Relaxed structures from a DFT study of Ru substituting for Si at the coincidence interface of tetragonal MoSi2(110) with Si-terminated 3C-SiC(111)

They can include metastable forms and reference structures, such as a clean host or a free molecule. Learned potentials proposed many of the starting structures, and made any amorphous part.

A periodic cell (C36Mo24RuSi83), relaxed in r2SCAN with the first 30 atoms held:
144
Lattice="9.0347 0 0 4.4959 7.8367 0 -0.4958 0.0552 24.0466" pbc="T T T"
Si 1.462 2.623 20.817
Si 4.448 2.596 20.824
Si 2.939 5.212 20.77
Si 4.48 7.847 20.835
Si 7.48 7.832 20.814
Si 10.461 7.825 20.773
Si 7.458 2.603 20.939
Si 5.952 5.205 20.933
Si 8.965 5.215 20.911
C 11.989 6.964 21.324
C 2.941 1.724 21.387
C 5.919 1.68 21.503
C 4.384 4.33 21.497
C 7.455 4.339 21.492
C 10.521 4.354 21.494
C 8.992 6.992 21.493
C 9.02 1.738 21.565
C 5.98 6.989 21.563
Si 11.907 6.914 23.203
Si 2.877 1.684 23.277
Si 9.576 2.962 23.502
Mo 2.838 4.301 23.549
Si 7.32 6.858 23.499
Mo 5.127 0.347 23.55
Mo 0.604 0.367 23.583
Si 7.329 1.659 23.645
Si 5.136 2.99 23.623
Si 5.071 5.556 23.643
Mo 7.377 4.29 23.733
Si 9.638 5.598 23.667
Si 2.209 0.92 1.703
Si 2.238 3.538 1.729
Si 4.486 7.471 1.705
Si 8.992 7.477 1.731
Si 6.727 0.897 1.766
Mo 4.473 2.231 1.779
Mo 8.998 2.235 1.81
Si 6.742 3.543 1.823
Si 4.439 4.848 1.766
Si 8.991 4.846 1.822
Mo 6.728 6.155 1.811
Mo 11.252 6.154 1.809
Mo 1.101 0.245 4.042
Mo 5.615 0.247 4.04
Si 3.362 1.554 4.008
Si 7.887 1.556 4.026
Si 5.59 2.844 4.019
Si 10.119 2.849 4.026
Mo 3.347 4.159 4.042
Si 5.616 5.478 4.024
Si 10.141 5.48 4.021
Si 7.849 6.772 4.026
Si 12.369 6.772 4.027
Mo 7.867 4.164 4.065
Si 2.217 0.856 6.286
Si 6.739 0.861 6.292
Mo 4.493 2.165 6.283
Mo 9.005 2.172 6.304
Si 2.23 3.485 6.284
Si 6.754 3.487 6.288
Si 4.465 4.779 6.279
Si 8.988 4.779 6.31
Mo 6.735 6.091 6.306
Mo 11.248 6.103 6.288
Si 4.486 7.404 6.281
Si 8.997 7.399 6.284
Si 3.365 1.496 8.506
Si 5.619 2.806 8.532
Mo 3.347 4.093 8.498
Si 5.627 5.418 8.548
Si 12.383 6.705 8.549
Mo 1.088 0.192 8.571
Mo 5.604 0.173 8.56
Si 7.892 1.494 8.557
Si 10.118 2.781 8.601
Mo 7.887 4.083 8.586
Si 10.143 5.414 8.565
Si 7.894 6.715 8.608
Mo 4.506 2.174 10.648
Si 2.346 0.791 10.709
Si 6.686 0.77 10.726
Si 4.49 4.721 10.715
Mo 11.331 6.001 10.697
Si 2.299 3.432 10.829
Si 6.726 3.44 10.846
Si 9.057 4.755 10.812
Mo 6.721 6.013 10.767
Mo 9.035 2.108 10.939
Si 4.509 7.299 10.853
Ru 9.048 7.333 11.345
Si 4.466 2.675 13.149
Si 2.918 5.322 13.16
Si 6.01 5.328 13.198
Si -0.025 0.112 13.295
Si 2.965 0.079 13.267
Si 5.975 0.087 13.283
Si 1.407 2.679 13.251
Si 7.52 2.696 13.274
Si 8.965 5.28 13.275
C 4.462 4.441 13.798
C 2.948 1.821 13.862
C 5.988 1.83 13.888
C 7.473 4.427 13.933
C 10.48 4.424 13.89
C 8.965 7.024 13.919
C 5.965 7.055 13.921
C 11.991 7.058 13.888
C 8.985 1.817 13.997
Si 4.464 4.412 15.726
Si 2.953 1.796 15.755
Si 5.983 1.804 15.784
Si 7.471 4.402 15.811
Si 10.475 4.399 15.78
Si 5.961 7.025 15.807
Si 8.96 7.011 15.816
Si 11.988 7.027 15.789
Si 8.984 1.798 15.859
C 1.469 0.923 16.441
C 4.463 0.925 16.393
C 7.475 0.92 16.449
C 2.961 3.531 16.382
C 5.96 3.539 16.429
C 4.456 6.141 16.41
C 7.46 6.137 16.45
C 10.475 6.14 16.403
C 8.974 3.54 16.465
Si 1.465 0.9 18.314
Si 4.464 0.897 18.288
Si 7.479 0.896 18.328
Si 2.955 3.507 18.278
Si 5.965 3.512 18.338
Si 4.455 6.12 18.307
Si 7.458 6.105 18.347
Si 10.468 6.114 18.296
Si 8.963 3.513 18.354
C 1.445 2.641 18.938
C 4.457 2.631 18.932
C 2.944 5.24 18.893
C 7.461 7.848 18.937
C 4.464 7.865 18.944
C 10.461 7.854 18.901
C 7.465 2.617 19.004
C 5.94 5.25 18.999
C 8.976 5.251 18.991

A periodic cell (C36Mo24RuSi83), relaxed in r2SCAN with the first 30 atoms held:
144
Lattice="9.0347 0 0 4.4959 7.8367 0 -0.4958 0.0552 24.0466" pbc="T T T"
Si 1.462 2.623 20.817
Si 4.448 2.596 20.824
Si 2.939 5.212 20.77
Si 4.48 7.847 20.835
Si 7.48 7.832 20.814
Si 10.461 7.825 20.773
Si 7.458 2.603 20.939
Si 5.952 5.205 20.933
Si 8.965 5.215 20.911
C 11.989 6.964 21.324
C 2.941 1.724 21.387
C 5.919 1.68 21.503
C 4.384 4.33 21.497
C 7.455 4.339 21.492
C 10.521 4.354 21.494
C 8.992 6.992 21.493
C 9.02 1.738 21.565
C 5.98 6.989 21.563
Si 11.907 6.914 23.203
Si 2.877 1.684 23.277
Si 9.576 2.962 23.502
Mo 2.838 4.301 23.549
Si 7.32 6.858 23.499
Mo 5.127 0.347 23.55
Mo 0.604 0.367 23.583
Si 7.329 1.659 23.645
Si 5.136 2.99 23.623
Si 5.071 5.556 23.643
Mo 7.377 4.29 23.733
Si 9.638 5.598 23.667
Si 2.205 0.943 1.705
Si 2.234 3.563 1.734
Si 4.482 7.494 1.708
Si 8.987 7.501 1.732
Si 6.723 0.921 1.768
Mo 4.47 2.255 1.781
Mo 8.996 2.259 1.811
Si 6.737 3.568 1.825
Si 4.434 4.872 1.769
Si 8.986 4.871 1.823
Mo 6.724 6.178 1.811
Mo 11.248 6.18 1.809
Mo 1.093 0.291 4.044
Mo 5.61 0.292 4.042
Si 3.356 1.602 4.011
Si 7.881 1.603 4.026
Si 5.584 2.893 4.025
Si 10.114 2.897 4.032
Mo 3.342 4.207 4.047
Si 5.606 5.523 4.028
Si 10.136 5.527 4.021
Si 7.839 6.817 4.031
Si 12.365 6.818 4.032
Mo 7.859 4.209 4.067
Si 2.203 0.926 6.279
Si 6.734 0.934 6.28
Mo 4.472 2.245 6.287
Mo 8.995 2.241 6.301
Si 2.224 3.555 6.305
Si 6.744 3.561 6.31
Si 4.461 4.849 6.304
Si 8.98 4.848 6.298
Mo 6.723 6.16 6.307
Mo 11.245 6.156 6.294
Si 4.476 7.468 6.301
Si 8.989 7.471 6.276
Mo 5.617 0.278 8.503
Si 3.337 1.571 8.505
Si 5.605 2.898 8.534
Si 7.838 6.795 8.543
Mo 1.073 0.283 8.576
Si 7.877 1.586 8.566
Si 10.097 2.868 8.588
Mo 3.353 4.197 8.566
Mo 7.884 4.181 8.582
Si 5.582 5.493 8.649
Si 10.122 5.509 8.568
Si 12.364 6.794 8.561
Mo 4.478 2.207 10.631
Mo 11.225 6.168 10.7
Si 8.982 7.47 10.703
Si 2.276 0.886 10.79
Si 6.677 0.899 10.77
Si 2.228 3.51 10.754
Si 6.685 3.53 10.778
Mo 6.749 6.16 10.756
Si 4.453 7.366 10.846
Mo 9.013 2.195 10.91
Si 8.987 4.897 10.924
Ru 4.338 4.774 11.442
Si 4.472 2.54 13.144
Si 1.394 2.627 13.24
Si 6.029 5.294 13.241
Si 7.394 7.797 13.186
Si 10.495 7.831 13.18
Si -0.036 0.06 13.311
Si 7.539 2.642 13.256
Si 8.972 5.21 13.257
Si 2.932 5.265 13.307
C 2.929 1.732 13.823
C 6.01 1.743 13.848
C 4.485 4.333 13.811
C 8.959 6.983 13.812
C 7.475 4.366 13.938
C 10.483 4.361 13.915
C 11.987 7.003 13.916
C 8.987 1.766 14.015
C 5.93 6.994 13.964
Si 2.949 1.741 15.733
Si 8.961 6.978 15.746
Si 5.989 1.748 15.76
Si 4.474 4.359 15.762
Si 7.472 4.361 15.809
Si 10.476 4.355 15.795
Si 5.953 6.984 15.826
Si 11.981 6.989 15.809
Si 8.986 1.76 15.863
C 1.469 0.885 16.446
C 4.464 0.882 16.369
C 2.963 3.481 16.379
C 5.968 3.486 16.426
C 4.451 6.093 16.421
C 7.468 6.102 16.433
C 10.464 6.104 16.396
C 7.477 0.882 16.452
C 8.973 3.503 16.471
Si 1.467 0.877 18.316
Si 4.464 0.871 18.273
Si 7.478 0.873 18.329
Si 2.957 3.479 18.281
Si 5.967 3.483 18.34
Si 4.453 6.093 18.316
Si 7.463 6.085 18.336
Si 10.461 6.094 18.291
Si 8.963 3.493 18.356
C 1.444 2.62 18.938
C 4.458 2.606 18.929
C 2.939 5.218 18.892
C 4.464 7.843 18.944
C 7.463 7.827 18.934
C 10.459 7.834 18.899
C 7.467 2.595 19.006
C 5.944 5.227 18.993
C 8.975 5.231 18.991

A periodic cell (C36Mo24RuSi83), relaxed in r2SCAN with the first 30 atoms held:
144
Lattice="9.0347 0 0 4.4959 7.8367 0 -0.4958 0.0552 24.0466" pbc="T T T"
Si 1.462 2.623 20.817
Si 4.448 2.596 20.824
Si 2.939 5.212 20.77
Si 4.48 7.847 20.835
Si 7.48 7.832 20.814
Si 10.461 7.825 20.773
Si 7.458 2.603 20.939
Si 5.952 5.205 20.933
Si 8.965 5.215 20.911
C 11.989 6.964 21.324
C 2.941 1.724 21.387
C 5.919 1.68 21.503
C 4.384 4.33 21.497
C 7.455 4.339 21.492
C 10.521 4.354 21.494
C 8.992 6.992 21.493
C 9.02 1.738 21.565
C 5.98 6.989 21.563
Si 11.907 6.914 23.203
Si 2.877 1.684 23.277
Si 9.576 2.962 23.502
Mo 2.838 4.301 23.549
Si 7.32 6.858 23.499
Mo 5.127 0.347 23.55
Mo 0.604 0.367 23.583
Si 7.329 1.659 23.645
Si 5.136 2.99 23.623
Si 5.071 5.556 23.643
Mo 7.377 4.29 23.733
Si 9.638 5.598 23.667
Si 2.205 0.974 1.693
Si 2.232 3.592 1.726
Si 4.48 7.523 1.7
Si 8.984 7.531 1.724
Si 6.72 0.952 1.761
Mo 4.469 2.286 1.773
Mo 8.995 2.288 1.804
Si 6.735 3.599 1.819
Si 4.432 4.903 1.76
Si 8.984 4.901 1.815
Mo 6.724 6.208 1.803
Mo 11.246 6.212 1.799
Mo 1.091 0.35 4.027
Mo 5.605 0.351 4.027
Si 3.353 1.659 3.998
Si 7.875 1.66 4.013
Si 5.582 2.951 4.011
Si 10.11 2.956 4.013
Mo 3.339 4.264 4.029
Si 5.603 5.582 4.012
Si 10.13 5.585 4.012
Si 7.839 6.876 4.012
Si 12.357 6.875 4.011
Mo 7.857 4.268 4.055
Si 2.202 1.014 6.257
Si 6.725 1.014 6.265
Mo 4.478 2.33 6.269
Mo 8.987 2.336 6.285
Si 2.214 3.641 6.272
Si 6.744 3.645 6.285
Si 4.452 4.935 6.269
Si 8.971 4.934 6.299
Mo 6.724 6.24 6.284
Mo 11.232 6.246 6.269
Si 4.467 7.557 6.254
Si 8.982 7.554 6.267
Mo 1.082 0.383 8.473
Mo 5.599 0.374 8.502
Si 3.326 1.69 8.475
Si 7.879 1.686 8.527
Si 5.606 3.012 8.512
Mo 3.315 4.31 8.501
Si 5.589 5.635 8.536
Si 12.372 6.92 8.508
Si 10.095 2.994 8.581
Mo 7.87 4.317 8.611
Si 10.13 5.625 8.57
Si 7.833 6.909 8.559
Mo 4.46 2.371 10.596
Si 2.211 1.047 10.694
Si 6.674 1.086 10.711
Si 4.474 4.939 10.71
Mo 8.994 2.302 10.835
Si 2.247 3.657 10.811
Si 6.69 3.651 10.849
Mo 6.66 6.324 10.808
Mo 11.327 6.33 10.793
Si 8.973 7.641 10.784
Si 8.973 5.018 10.949
Ru 4.396 7.599 11.028
Si 4.454 2.535 13.118
Si 1.382 2.547 13.244
Si 2.914 5.207 13.236
Si 7.398 7.687 13.227
Si 10.495 7.72 13.243
Si 7.521 2.58 13.282
Si 8.965 5.138 13.308
Si 6.011 5.218 13.256
Si 4.444 7.769 13.372
C 2.929 1.65 13.791
C 5.984 1.671 13.823
C 4.461 4.303 13.807
C 10.479 4.282 13.914
C 8.957 6.897 13.884
C 8.971 1.677 13.999
C 7.468 4.299 13.962
C 5.936 6.904 14.028
C 11.972 6.903 14.002
Si 2.943 1.683 15.72
Si 4.46 4.313 15.742
Si 5.978 1.692 15.754
Si 7.465 4.307 15.83
Si 10.472 4.299 15.799
Si 8.956 6.913 15.788
Si 8.976 1.7 15.859
Si 5.951 6.917 15.867
Si 11.971 6.916 15.855
C 1.463 0.835 16.449
C 4.456 0.831 16.375
C 2.957 3.424 16.378
C 5.956 3.434 16.424
C 10.453 6.039 16.434
C 7.466 0.831 16.458
C 8.968 3.445 16.474
C 4.447 6.036 16.458
C 7.465 6.044 16.472
Si 1.463 0.849 18.317
Si 4.46 0.843 18.276
Si 7.473 0.845 18.332
Si 2.953 3.447 18.277
Si 5.961 3.452 18.336
Si 4.451 6.06 18.331
Si 10.456 6.057 18.31
Si 8.959 3.459 18.359
Si 7.46 6.05 18.357
C 1.442 2.593 18.943
C 4.454 2.58 18.933
C 2.936 5.186 18.903
C 4.461 7.818 18.95
C 7.46 7.801 18.94
C 10.454 7.806 18.904
C 7.461 2.569 19.01
C 5.94 5.197 19.006
C 8.972 5.199 19.006

A periodic cell (C36Mo24RuSi83), relaxed in r2SCAN with the first 30 atoms held:
144
Lattice="9.0347 0 0 4.4959 7.8367 0 -0.4958 0.0552 24.0466" pbc="T T T"
Si 1.462 2.623 20.817
Si 4.448 2.596 20.824
Si 2.939 5.212 20.77
Si 4.48 7.847 20.835
Si 7.48 7.832 20.814
Si 10.461 7.825 20.773
Si 7.458 2.603 20.939
Si 5.952 5.205 20.933
Si 8.965 5.215 20.911
C 11.989 6.964 21.324
C 2.941 1.724 21.387
C 5.919 1.68 21.503
C 4.384 4.33 21.497
C 7.455 4.339 21.492
C 10.521 4.354 21.494
C 8.992 6.992 21.493
C 9.02 1.738 21.565
C 5.98 6.989 21.563
Si 11.907 6.914 23.203
Si 2.877 1.684 23.277
Si 9.576 2.962 23.502
Mo 2.838 4.301 23.549
Si 7.32 6.858 23.499
Mo 5.127 0.347 23.55
Mo 0.604 0.367 23.583
Si 7.329 1.659 23.645
Si 5.136 2.99 23.623
Si 5.071 5.556 23.643
Mo 7.377 4.29 23.733
Si 9.638 5.598 23.667
Si 2.184 0.946 1.7
Si 2.212 3.566 1.726
Si 4.46 7.497 1.699
Si 8.966 7.504 1.725
Si 6.702 0.924 1.764
Mo 4.447 2.258 1.775
Mo 8.973 2.261 1.809
Si 6.717 3.572 1.818
Si 4.412 4.876 1.762
Si 8.965 4.874 1.821
Mo 6.703 6.18 1.809
Mo 11.224 6.182 1.809
Mo 1.049 0.295 4.037
Mo 5.567 0.299 4.035
Si 3.315 1.607 3.996
Si 7.838 1.608 4.017
Si 5.543 2.898 4.016
Si 10.071 2.901 4.021
Mo 3.298 4.211 4.036
Si 5.565 5.528 4.013
Si 10.092 5.533 4.016
Si 7.801 6.824 4.019
Si 12.319 6.823 4.029
Mo 7.818 4.214 4.064
Si 2.141 0.936 6.251
Si 6.668 0.941 6.276
Mo 8.932 2.246 6.298
Mo 4.416 2.251 6.274
Si 2.155 3.562 6.279
Si 6.687 3.565 6.298
Si 4.393 4.855 6.272
Si 8.913 4.854 6.304
Mo 6.659 6.167 6.291
Mo 11.174 6.17 6.291
Si 4.41 7.479 6.288
Si 8.927 7.48 6.272
Mo 1.014 0.286 8.542
Mo 5.528 0.3 8.523
Si 3.228 1.585 8.456
Si 5.508 2.896 8.529
Mo 3.247 4.198 8.515
Si 5.522 5.509 8.543
Si 7.749 6.81 8.522
Si 7.799 1.604 8.572
Si 10.011 2.872 8.58
Mo 7.777 4.192 8.589
Si 10.04 5.519 8.589
Si 12.283 6.819 8.555
Mo 4.289 2.223 10.674
Si 2.074 3.605 10.738
Si 4.351 4.826 10.745
Mo 6.589 6.122 10.723
Mo 11.181 6.184 10.74
Si 8.826 7.43 10.663
Si 6.562 0.946 10.778
Si 6.591 3.56 10.847
Si 4.417 7.466 10.779
Mo 8.861 2.216 10.856
Si 8.876 4.89 10.983
Ru 2.164 0.995 11.182
Si 4.54 2.627 13.205
Si 2.975 5.269 13.176
Si 6.087 5.292 13.221
Si 10.561 7.813 13.201
Si 0.083 0.052 13.296
Si 2.99 0.067 13.274
Si 1.559 2.568 13.286
Si 7.575 2.666 13.258
Si 9.015 5.191 13.289
C 6.064 1.745 13.845
C 4.531 4.399 13.81
C 9.02 6.979 13.833
C 10.554 4.34 13.882
C 12.084 7.003 13.876
C 3.068 1.778 13.989
C 9.063 1.773 13.951
C 7.522 4.367 13.971
C 6.035 6.998 13.978
Si 4.511 4.376 15.747
Si 6.032 1.75 15.767
Si 3.021 1.762 15.829
Si 9.039 1.766 15.839
Si 10.533 4.349 15.78
Si 7.512 4.362 15.822
Si 6.016 6.981 15.837
Si 9.011 6.976 15.761
Si 12.048 6.986 15.784
C 4.525 0.873 16.41
C 7.53 0.884 16.431
C 3.01 3.504 16.42
C 6.002 3.488 16.429
C 4.503 6.104 16.429
C 10.522 6.103 16.377
C 1.512 0.89 16.455
C 9.021 3.502 16.462
C 7.519 6.101 16.453
Si 1.489 0.88 18.323
Si 4.499 0.868 18.293
Si 7.509 0.875 18.321
Si 2.983 3.491 18.298
Si 5.989 3.484 18.339
Si 4.482 6.098 18.317
Si 7.491 6.085 18.345
Si 10.495 6.093 18.283
Si 8.991 3.491 18.351
C 1.468 2.623 18.944
C 4.481 2.608 18.94
C 2.966 5.226 18.901
C 4.487 7.846 18.949
C 7.486 7.828 18.94
C 10.492 7.832 18.901
C 7.49 2.597 19.002
C 5.967 5.228 18.997
C 9.004 5.231 18.989

A periodic cell (C36Mo24RuSi83), relaxed in r2SCAN with the first 30 atoms held:
144
Lattice="9.0347 0 0 4.4959 7.8367 0 -0.4958 0.0552 24.0466" pbc="T T T"
Si 1.462 2.623 20.817
Si 4.448 2.596 20.824
Si 2.939 5.212 20.77
Si 4.48 7.847 20.835
Si 7.48 7.832 20.814
Si 10.461 7.825 20.773
Si 7.458 2.603 20.939
Si 5.952 5.205 20.933
Si 8.965 5.215 20.911
C 11.989 6.964 21.324
C 2.941 1.724 21.387
C 5.919 1.68 21.503
C 4.384 4.33 21.497
C 7.455 4.339 21.492
C 10.521 4.354 21.494
C 8.992 6.992 21.493
C 9.02 1.738 21.565
C 5.98 6.989 21.563
Si 11.907 6.914 23.203
Si 2.877 1.684 23.277
Si 9.576 2.962 23.502
Mo 2.838 4.301 23.549
Si 7.32 6.858 23.499
Mo 5.127 0.347 23.55
Mo 0.604 0.367 23.583
Si 7.329 1.659 23.645
Si 5.136 2.99 23.623
Si 5.071 5.556 23.643
Mo 7.377 4.29 23.733
Si 9.638 5.598 23.667
Si 2.208 0.973 1.694
Si 2.237 3.594 1.73
Si 4.485 7.524 1.706
Si 8.99 7.531 1.728
Si 6.726 0.953 1.765
Mo 4.474 2.286 1.776
Mo 9 2.289 1.807
Si 6.741 3.599 1.821
Si 4.438 4.904 1.763
Si 8.991 4.902 1.817
Mo 6.73 6.209 1.806
Mo 11.253 6.213 1.802
Mo 1.101 0.35 4.038
Mo 5.616 0.352 4.032
Si 3.36 1.659 4
Si 7.886 1.661 4.018
Si 5.592 2.953 4.01
Si 10.122 2.957 4.017
Mo 3.349 4.266 4.034
Si 5.613 5.584 4.016
Si 10.142 5.588 4.021
Si 7.849 6.878 4.016
Si 12.369 6.877 4.024
Mo 7.869 4.271 4.058
Si 2.211 1.014 6.272
Si 6.742 1.019 6.274
Mo 4.483 2.326 6.262
Mo 9.004 2.336 6.292
Si 2.229 3.643 6.277
Si 6.764 3.648 6.276
Si 4.468 4.937 6.276
Si 8.993 4.939 6.31
Mo 6.739 6.245 6.291
Mo 11.254 6.252 6.288
Si 4.483 7.56 6.284
Si 9 7.556 6.271
Si 5.64 3.021 8.446
Mo 1.104 0.396 8.544
Mo 5.625 0.392 8.511
Si 3.364 1.698 8.486
Si 7.9 1.711 8.537
Mo 3.347 4.306 8.509
Si 5.631 5.623 8.539
Si 7.859 6.919 8.55
Si 10.128 2.99 8.579
Mo 7.875 4.301 8.582
Si 10.139 5.618 8.605
Si 12.377 6.914 8.585
Mo 4.575 2.427 10.612
Si 6.774 1.038 10.695
Si 4.493 5.041 10.682
Mo 6.743 6.326 10.739
Si 2.253 1.052 10.756
Mo 9.031 2.362 10.803
Si 2.282 3.66 10.822
Mo 11.252 6.273 10.762
Si 9.003 7.644 10.772
Si 4.5 7.588 10.941
Si 8.966 4.991 10.975
Ru 6.68 3.629 11.208
Si 4.448 2.532 13.161
Si 1.4 2.568 13.215
Si 2.911 5.192 13.214
Si 7.406 7.692 13.193
Si 10.478 7.732 13.236
Si 7.397 2.624 13.307
Si 6.001 5.098 13.268
Si 8.969 5.143 13.335
Si 4.441 7.764 13.3
C 2.913 1.645 13.791
C 5.938 1.651 13.899
C 8.931 1.7 13.872
C 4.429 4.284 13.86
C 10.481 4.28 13.927
C 5.929 6.867 13.928
C 8.948 6.903 13.893
C 11.979 6.91 13.947
C 7.483 4.312 14.048
Si 2.932 1.682 15.721
Si 5.949 1.684 15.788
Si 8.954 1.71 15.797
Si 4.44 4.303 15.768
Si 10.467 4.297 15.802
Si 5.942 6.902 15.813
Si 8.945 6.917 15.791
Si 11.971 6.919 15.82
Si 7.458 4.312 15.88
C 1.436 0.828 16.395
C 4.431 0.827 16.399
C 7.463 0.831 16.437
C 2.942 3.415 16.396
C 5.942 3.431 16.45
C 4.44 6.038 16.441
C 10.454 6.045 16.42
C 8.966 3.436 16.474
C 7.449 6.056 16.477
Si 1.448 0.846 18.294
Si 4.447 0.842 18.287
Si 7.473 0.845 18.322
Si 2.945 3.443 18.286
Si 5.953 3.451 18.349
Si 4.447 6.062 18.321
Si 10.455 6.059 18.301
Si 8.957 3.452 18.359
Si 7.45 6.057 18.358
C 1.436 2.585 18.941
C 4.447 2.579 18.942
C 2.933 5.187 18.899
C 4.455 7.817 18.943
C 7.445 7.804 18.94
C 10.451 7.808 18.899
C 7.458 2.567 19.01
C 5.934 5.198 19.008
C 8.968 5.199 18.997

A periodic cell (C36Mo24RuSi83), relaxed in r2SCAN with the first 30 atoms held:
144
Lattice="9.0347 0 0 4.4959 7.8367 0 -0.4958 0.0552 24.0466" pbc="T T T"
Si 1.462 2.623 20.817
Si 4.448 2.596 20.824
Si 2.939 5.212 20.77
Si 4.48 7.847 20.835
Si 7.48 7.832 20.814
Si 10.461 7.825 20.773
Si 7.458 2.603 20.939
Si 5.952 5.205 20.933
Si 8.965 5.215 20.911
C 11.989 6.964 21.324
C 2.941 1.724 21.387
C 5.919 1.68 21.503
C 4.384 4.33 21.497
C 7.455 4.339 21.492
C 10.521 4.354 21.494
C 8.992 6.992 21.493
C 9.02 1.738 21.565
C 5.98 6.989 21.563
Si 11.907 6.914 23.203
Si 2.877 1.684 23.277
Si 9.576 2.962 23.502
Mo 2.838 4.301 23.549
Si 7.32 6.858 23.499
Mo 5.127 0.347 23.55
Mo 0.604 0.367 23.583
Si 7.329 1.659 23.645
Si 5.136 2.99 23.623
Si 5.071 5.556 23.643
Mo 7.377 4.29 23.733
Si 9.638 5.598 23.667
Si 2.222 0.951 1.697
Si 2.25 3.569 1.729
Si 4.498 7.502 1.705
Si 9.003 7.508 1.728
Si 6.74 0.929 1.764
Mo 4.487 2.263 1.775
Mo 9.013 2.268 1.804
Si 6.753 3.574 1.823
Si 4.451 4.879 1.764
Si 9.003 4.878 1.817
Mo 6.742 6.186 1.804
Mo 11.267 6.188 1.799
Mo 1.127 0.306 4.031
Mo 5.644 0.307 4.029
Si 3.388 1.615 4.003
Si 7.915 1.617 4.019
Si 5.619 2.907 4.016
Si 10.145 2.911 4.023
Mo 3.373 4.221 4.032
Si 5.639 5.538 4.018
Si 10.167 5.541 4.014
Si 7.875 6.833 4.018
Si 12.397 6.833 4.02
Mo 7.893 4.224 4.055
Si 2.255 0.952 6.262
Si 6.785 0.953 6.268
Mo 4.524 2.259 6.266
Mo 9.044 2.264 6.296
Si 2.269 3.573 6.287
Si 6.796 3.575 6.295
Si 4.503 4.865 6.274
Si 9.029 4.869 6.287
Mo 6.769 6.179 6.284
Mo 11.287 6.181 6.274
Si 4.519 7.495 6.282
Si 9.038 7.491 6.278
Mo 1.155 0.295 8.536
Mo 5.688 0.31 8.484
Si 3.413 1.608 8.507
Si 5.676 2.907 8.513
Mo 3.392 4.205 8.514
Si 5.664 5.529 8.541
Si 7.918 6.829 8.523
Si 12.419 6.825 8.534
Si 7.916 1.601 8.602
Si 10.16 2.898 8.589
Mo 7.936 4.236 8.563
Si 10.196 5.523 8.576
Mo 4.571 2.264 10.648
Si 6.778 3.555 10.742
Si 4.546 4.843 10.748
Mo 11.355 6.142 10.725
Si 4.532 7.429 10.748
Si 9.13 7.508 10.679
Si 2.32 0.932 10.761
Si 2.342 3.535 10.837
Mo 6.766 6.199 10.771
Mo 9.081 2.2 10.873
Si 9.057 4.879 10.954
Ru 6.859 0.897 11.165
Si 1.357 2.604 13.239
Si 4.409 2.601 13.177
Si 2.875 5.247 13.214
Si 5.973 5.27 13.201
Si 7.361 7.749 13.199
Si 5.96 0.037 13.262
Si 7.405 2.57 13.298
Si 8.947 5.168 13.282
Si -0.148 0.034 13.355
C 2.885 1.7 13.811
C 4.424 4.371 13.816
C 8.924 6.949 13.837
C 7.422 4.331 13.913
C 10.452 4.325 13.928
C 5.859 6.98 13.939
C 5.888 1.757 13.974
C 8.918 1.751 13.987
C 11.919 6.961 13.966
Si 2.913 1.72 15.733
Si 4.432 4.356 15.746
Si 5.925 1.747 15.829
Si 7.429 4.338 15.802
Si 10.448 4.334 15.796
Si 5.902 6.967 15.818
Si 8.925 6.954 15.761
Si 11.939 6.957 15.835
Si 8.942 1.746 15.858
C 1.427 0.871 16.438
C 4.413 0.855 16.402
C 2.933 3.46 16.384
C 4.416 6.081 16.443
C 7.423 6.085 16.423
C 10.424 6.079 16.418
C 7.437 0.868 16.463
C 5.927 3.489 16.454
C 8.936 3.487 16.468
Si 1.443 0.869 18.312
Si 4.436 0.858 18.289
Si 7.458 0.865 18.337
Si 2.938 3.468 18.279
Si 5.945 3.482 18.349
Si 4.433 6.085 18.323
Si 7.437 6.073 18.334
Si 10.439 6.08 18.3
Si 8.939 3.482 18.354
C 1.425 2.612 18.939
C 4.44 2.598 18.937
C 2.921 5.207 18.898
C 7.438 7.816 18.939
C 10.44 7.824 18.906
C 7.447 2.589 19.013
C 5.924 5.223 19.007
C 8.952 5.222 18.994
C 4.446 7.837 18.95
